amorphous SiO2 surface bearing 4.1 OH groups per nm², reaction O-[C3H9Si]* + HfI4 → O-HfI3* + [C3H9Si]I at a full inhibitor layer of (dimethylamino)trimethylsilane (bound by SiMe3(NMe2) + H* → SiC3H9* + C2H7N; 2.8 per nm²), less one molecule per cell,, 1.45 nm² cell by r2SCAN+rVV10 (remark: an unconfirmed saddle; one patch of a glass that a learned potential made; the slab has a lower form) => reacting Si–I bond distance at the saddle point 3.43 Å, reacting Hf–O bond distance at the saddle point 2.09 Å, reacting Si–O bond distance at the saddle point 2.41 Å, reacting Hf–I bond distance at the saddle point 2.84 Å
clean TiN(100), reaction SiH2I2 → SiH2I* + I* at a full inhibitor layer of aniline (bound by aniline → C6H6N* + ½ H2; 4.5 per nm²), less one molecule per cell,, 1.78 nm² cell by r2SCAN+rVV10 (remark: an unconfirmed saddle) => reacting Si–I bond distance at the saddle point 2.78 Å, reacting I–Ti bond distance at the saddle point 2.97 Å